rhenium (P6₃/mmc), I1 stacking fault on (0001), in-plane biaxial strain of −2% (negative = compressive); PBEsol on r2SCAN geometries (remark: not checked against measurements); fault energy per unit area 72.6 mJ/m²
amorphous SiO₂ with 4.1 OH/nm², reaction [C2H5O]* + MoO2Cl2 → Cl* + [C2H5O]MoO2Cl at a full inhibitor layer of ethanol (bound by EtOH + OH* → C2H5O* + H2O; 3.4 per nm²), slab cell with a surface area of 1.45 nm²; ωB97M-V//r2SCAN+rVV10 (remark: not checked against measurements; one patch of a glass that a learned potential made; the slab has a lower form); reaction energy from the separated reactants to the adsorbed products 0.14 eV; reaction energy from the separated reactants to the separated products 0.51 eV
4H-silicon carbide, P_C–N_C complex, 4H polytype, charge 0, Cs symmetry, local vibrational mode: the only one, in a phonon gap; DFT (r2SCAN); fraction of the mode's kinetic energy localized on the defect's N atom 0.44; modal KE fraction (nearby C, higher value of 2) 0.10; mode kinetic energy fraction on the smaller contributor of 2 nearby C atoms 0.09; fraction of the mode's kinetic energy on a Si atom 1.82 Å from the defect's N atom (larger fraction of 2 such atoms) 0.09; lesser of the fractional contributions to the mode kinetic energy from the 2 Si neighbours 1.82 Å away from the N of the defect 0.09; vibration angle of the defect's N atom with respect to the c-axis 89 °
NiCp(NO) adsorbed on Ni/Si-terminated NiSi(111); detailed balance with unit sticking on rev-vdW-DF2 (remark: this method missed its lab check on binding energies); base-10 logarithm of the desorption rate constant in s⁻¹ at 200 °C -11.4; base-10 logarithm of the desorption rate constant in s⁻¹ at 300 °C -6.4; base-10 logarithm of the desorption rate constant in s⁻¹ at 400 °C -2.9
amorphous InGaZnO4 of low density (5.24 g/cm³), O atom (neighbours Ga at 1.82 Å (which has 3 O), Ga at 1.87 Å (4 O), Zn at 1.93 Å (4 O); 2.93 Å from the defect) at an O vacancy (charge +1; the missing O was bonded to 2 In and 1 Ga; nearest metals In at 2.4 Å, In at 2.5 Å, Ga at 3.1 Å, Ga at 3.1 Å and In at 3.5 Å); HSE06 on r2SCAN geometries (remark: a learned potential made the glass; this form is never the stable one in HSE06); s-projected atomic spin population (PAW sphere) 0.005 electrons; on-site p spin magnetisation within the PAW radius 0.052 electrons
bare RuAl(110), Si atom (bonded to 3 H and N) of intact adsorbed SiH3(NiPr2), coverage 1.00 per nm²; PBEsol ΔSCF on r2SCAN+rVV10 geometries (remark: its lab check passed, but had no case like this; at best metastable, as a reacted form is lower; the hole is probably overscreened in this small cell; a charge-transfer final state, so the main line may lie higher); Si 2p3/2 BE (vs. EF, one-point calibration to experiment) 101.03 eV
AlF₂* on Ru(0001); optB88-vdW//rev-vdW-DF2 (remark: the same calculation in rev-vdW-DF2 missed its lab check); ΔEf (vs. Al(s), HF(g), H₂(g)) -4.26 eV
initially bare TiN(100), then modified (added F: 11.2 per nm²), recoil ejection of F from the surface, kick along the outward normal to the F atom, which has 1 F-Ti bond to the surface and is outermost, 0.71 nm² cell at 0 K; PBEsol on r2SCAN geometries (remark: not checked against measurements); energy cost of removing a neutral fluorine atom with all atomic positions fixed 5.83 eV